Within PBEsol, Cu₃O₄ in Fd-3m (remark: doubtful: it includes the strain energy of another functional's geometry) is found to have a formation energy per atom of -0.5 eV atom⁻¹.

Within PBE, a (100)-oriented surface of NiAgIn₄ in I422 (6.8 Å thick) is found to have an electronic DOS in a window of about ±0.2 eV centered on the Fermi energy of 0.557 states/eV per atom.